Simulation summary

* Gd₃MgAlS₇ [P6₃]: r2SCAN and HSE06 wavenumber ν̃ of the most intense IR line 251 cm^-1, IR intensity of the most intense mode 999 km/mol, sum of IR intensities 6045 km/mol, maximum polar-mode LO frequency ωLO 496 cm^-1
* SnNb₃S₆ [P6₃22]: HSE06 + spin-orbit coupling intrinsic electrical conductivity divided by the relaxation time at 300 K 120 ×10¹⁸ per Ω m s, intrinsic electrical conductivity divided by the relaxation time at 600 K 120 ×10¹⁸ per Ω m s, intrinsic electrical conductivity divided by the relaxation time at 900 K 120 ×10¹⁸ per Ω m s
* Ge(SO3)2 [P21/c], electrons: r2SCAN + spin-orbit coupling largest ratio of power factor to scattering time at 300 K 3.4 ×10¹⁰ W/(m K² s), largest ratio of power factor to scattering time at 600 K 9.4 ×10¹⁰ W/(m K² s), largest ratio of power factor to scattering time at 900 K 17 ×10¹⁰ W/(m K² s)
* BaSrMgAsP [Cmc21]: r2SCAN + spin-orbit coupling intrinsic a-axis conductivity per unit relaxation time (σa/τ) at T = 600 K 5.3e-05 ×10¹⁸ per Ω m s, intrinsic a-axis conductivity per unit relaxation time (σa/τ) at T = 900 K 0.0056 ×10¹⁸ per Ω m s, intrinsic b-axis conductivity per unit relaxation time (σb/τ) at T = 600 K 1.2e-05 ×10¹⁸ per Ω m s, intrinsic b-axis conductivity per unit relaxation time (σb/τ) at T = 900 K 0.0012 ×10¹⁸ per Ω m s, undoped conductivity σ along lattice vector c divided by scattering time τ at 600 K 1.8e-05 ×10¹⁸ per Ω m s, undoped conductivity σ along lattice vector c divided by scattering time τ at 900 K 0.0020 ×10¹⁸ per Ω m s
* Si₂Se [Cmcm]: r2SCAN + spin-orbit coupling (remark: The undoped crystal's own electrons and holes change the coefficient by 10 μV/K or more up to 10¹⁹ per cm³ at 300 K, up to 10²⁰ at 600 K and up to 10²⁰ at 900 K, and the second set's often at heavier doping and lower temperature too. Those values, of which some even have their sign reversed, hang on the gap, and on giving electrons and holes the same relaxation time. r2SCAN usually makes a gap too narrow. HSE06 gives these bands a gap of 0.50 eV) intrinsic a-axis conductivity per unit relaxation time (σa/τ) at T = 300 K 1.3 ×10¹⁸ per Ω m s, intrinsic a-axis conductivity per unit relaxation time (σa/τ) at T = 600 K 6.1 ×10¹⁸ per Ω m s, intrinsic a-axis conductivity per unit relaxation time (σa/τ) at T = 900 K 12 ×10¹⁸ per Ω m s, intrinsic b-axis conductivity per unit relaxation time (σb/τ) at T = 300 K 0.19 ×10¹⁸ per Ω m s, intrinsic b-axis conductivity per unit relaxation time (σb/τ) at T = 600 K 0.80 ×10¹⁸ per Ω m s, intrinsic b-axis conductivity per unit relaxation time (σb/τ) at T = 900 K 1.5 ×10¹⁸ per Ω m s
* InAsS₃ [Cmc2₁]: r2SCAN + spin-orbit coupling (remark: The undoped crystal's own electrons and holes change the coefficient by 10 μV/K or more up to 10¹⁸ per cm³ at 900 K, and the second set's often at heavier doping and lower temperature too. Those values hang on the gap, and on giving electrons and holes the same relaxation time. r2SCAN usually makes a gap too narrow. HSE06 gives these bands a gap of 1.48 eV) intrinsic a-axis conductivity per unit relaxation time (σa/τ) at T = 600 K 0.00042 ×10¹⁸ per Ω m s, intrinsic a-axis conductivity per unit relaxation time (σa/τ) at T = 900 K 0.030 ×10¹⁸ per Ω m s, intrinsic b-axis conductivity per unit relaxation time (σb/τ) at T = 600 K 5e-05 ×10¹⁸ per Ω m s, intrinsic b-axis conductivity per unit relaxation time (σb/τ) at T = 900 K 0.0032 ×10¹⁸ per Ω m s, undoped conductivity σ along lattice vector c divided by scattering time τ at 600 K 6.7e-05 ×10¹⁸ per Ω m s, undoped conductivity σ along lattice vector c divided by scattering time τ at 900 K 0.0043 ×10¹⁸ per Ω m s
* Ba₂Bi₂O₅ [P2₁/c]: DFT-r2SCAN Ba root mean square displacement (1D RMSD) at 298 K 0.106 Å, Bi root mean square displacement (1D RMSD) at 298 K 0.091 Å, O root mean square displacement (1D RMSD) at 298 K 0.127 Å
* Al₅C₃N [P6₃mc], Al 2p level, reference: aluminium, in space group 225: DFT-r2SCAN binding energy relative to the valence band maximum 72.88 eV, shift in binding energy 0.18 eV, initial-state contribution to the core-level shift -1.11 eV, BE shift due to core-hole screening 1.29 eV